Crystal, System, Method, Remark, Result
amorphous In-Ga-Zn oxide (In:Ga:Zn = 2:3:1), "O atom (bonded to 1 Ga and 3 Zn; 3.01 Å from the defect) at interstitial H (charge -1; as H on metal; nearest metals In at 1.7 Å, Zn at 2.7 Å, Zn at 2.9 Å, Ga at 3.3 Å and Ga at 3.8 Å)", LAK on r2SCAN geometries, such values missed their lab check; a learned potential made the glass; usually not the lowest form at this charge; includes a lasting rearrangement of the glass, ¹⁷O quadrupole coupling constant (C_Q) 2.91 MHz
amorphous 1:2:1 indium-gallium-zinc oxide, "O atom (bonded to 1 In and 2 Ga; 3.81 Å from the defect) at an O vacancy (charge +2; the missing O was bonded to 2 Ga and 1 Zn; nearest metals Zn at 2.1 Å, Ga at 2.3 Å, Ga at 2.9 Å, Ga at 3.0 Å and Zn at 3.7 Å)", LAK on r2SCAN geometries, such values missed their lab check; a learned potential made the glass, ¹⁷O quadrupole coupling constant (C_Q) 5.40 MHz
amorphous indium zinc oxide with an atomic In:Zn ratio of 5:1, "O atom (bonded to 3 In and 1 Zn at 1.92 to 2.20 Å), quenched sample no. 6, free of defects", r2SCAN, such values missed their lab check; a learned potential made the glass, ¹⁷O quadrupole coupling constant (C_Q) 2.12 MHz; EFG tensor asymmetry 0.40
amorphous 2:1:3 indium-gallium-zinc oxide, "O atom (bonded to 2 In and 2 Zn; 2.60 Å from the defect) at interstitial H (charge +1; as a hydroxyl; nearest metals Zn at 2.4 Å, Zn at 2.4 Å, In at 2.5 Å, In at 2.6 Å and In at 2.7 Å)", LAK on r2SCAN geometries, such values missed their lab check; a learned potential made the glass, ¹⁷O quadrupole coupling constant (C_Q) -1.95 MHz
amorphous gallium zinc oxide with an atomic Ga:Zn ratio of 5:1, "O atom (bonded to 3 Ga and 1 Zn at 1.87 to 2.12 Å), quenched sample no. 4, free of defects", r2SCAN, such values missed their lab check; a learned potential made the glass, ¹⁷O quadrupole coupling constant (C_Q) -2.34 MHz; EFG tensor asymmetry 0.46
amorphous 1:4:1 indium-gallium-zinc oxide, "O atom (bonded to 3 Ga; 2.74 Å from the defect) at an O vacancy (charge 0; the missing O was bonded to 1 In and 2 Ga; nearest metals In at 1.2 Å, Ga at 1.6 Å, Ga at 3.2 Å, Ga at 3.3 Å and Ga at 3.4 Å)", r2SCAN, such values missed their lab check; a learned potential made the glass; includes a lasting rearrangement of the glass, ¹⁷O quadrupole coupling constant (C_Q) 5.88 MHz; EFG tensor asymmetry 0.22
amorphous indium gallium oxide with an atomic In:Ga ratio of 1:2, "O atom (bonded to 1 In and 2 Ga; 3.69 Å from the defect) at an O vacancy (charge +2; the missing O was bonded to 2 In and 2 Ga; nearest metals Ga at 2.3 Å, In at 2.4 Å, Ga at 2.4 Å, In at 2.4 Å and Ga at 3.3 Å)", LAK on r2SCAN geometries, such values missed their lab check; a learned potential made the glass, ¹⁷O quadrupole coupling constant (C_Q) 5.28 MHz
amorphous InGaZnO4 of low density (5.24 g/cm³), "O atom (bonded to 2 In and 2 Zn; 3.53 Å from the defect) at an O vacancy with one H 2.3 Å away (charge +1; as H on metal; the missing O was bonded to 1 In, 1 Ga and 1 Zn; the metals nearest to the vacant site are In at 2.1 Å, Zn at 2.4 Å, Ga at 3.3 Å, In at 3.5 Å and Zn at 3.7 Å)", LAK on r2SCAN geometries, such values missed their lab check; a learned potential made the glass; includes a lasting rearrangement of the glass, ¹⁷O quadrupole coupling constant (C_Q) -1.60 MHz
amorphous In-Ga-Zn oxide (In:Ga:Zn = 3:2:1), "O atom (bonded to 4 In; 2.77 Å from the defect) at interstitial H (charge -1; as a hydroxyl; nearest metals In at 2.6 Å, Ga at 2.6 Å, In at 2.6 Å, In at 2.6 Å and Ga at 2.9 Å)", LAK on r2SCAN geometries, "such values missed their lab check; a learned potential made the glass; it may ionize in a larger cell; metals trap two of the electrons, and in HSE06 such forms are almost never as stable as charge +1", ¹⁷O quadrupole coupling constant (C_Q) 1.22 MHz
amorphous 3:1:1 indium-gallium-zinc oxide, "O atom (bonded to 4 In; 3.89 Å from the defect) at an O vacancy (charge +2; the missing O was bonded to 3 In; nearest metals In at 2.2 Å, In at 2.5 Å, In at 3.1 Å, Ga at 3.5 Å and In at 3.5 Å)", HSE06 on r2SCAN geometries, such values missed their lab check; a learned potential made the glass, ¹⁷O quadrupole coupling constant (C_Q) -2.60 MHz
amorphous indium zinc oxide with an atomic In:Zn ratio of 1:2, "O atom (bonded to 4 Zn at 1.94 to 2.08 Å), quenched sample no. 4, free of defects", HSE06 on r2SCAN geometries, such values missed their lab check; a learned potential made the glass, ¹⁷O quadrupole coupling constant (C_Q) 2.41 MHz
amorphous indium zinc oxide with an atomic In:Zn ratio of 2:1, "O atom (bonded to 3 In and 1 Zn; 3.48 Å from the defect) at interstitial H (charge -1; as a hydroxyl; nearest metals In at 2.5 Å, Zn at 2.5 Å, In at 2.6 Å, In at 2.7 Å and In at 3.0 Å)", r2SCAN, "such values missed their lab check; a learned potential made the glass; it may ionize in a larger cell; metals trap two of the electrons, and in HSE06 such forms are almost never as stable as charge +1; the sign means little, as η is near 1", ¹⁷O quadrupole coupling constant (C_Q) -2.83 MHz; EFG tensor asymmetry 0.96